First-principles data

1. monoclinic hafnium dioxide in P2_1/c, point defect C_O, O site with Hf coordination number 4 and average bond distance 2.20 Å, supercell moment 1 μB for charge +1, 0 μB for charge 0, metastable atomic arrangement for charge +1: r2SCAN (remark: one charge is never the lowest (negative U); the spin is unsure; such values missed their lab check) reorganization energy in charge state +1, from the optimized geometry of charge state 0 1.14 eV, Huang-Rhys parameter for charge state +1, from the relaxed geometry of charge state 0 32, effective phonon energy at charge +1, +1/0 configuration coordinate 30 meV, reorganization energy in charge state 0, from the optimized geometry of charge state +1 1.14 eV, Huang-Rhys parameter for charge state 0, from the relaxed geometry of charge state +1 33, effective phonon energy at charge 0, +1/0 configuration coordinate 29 meV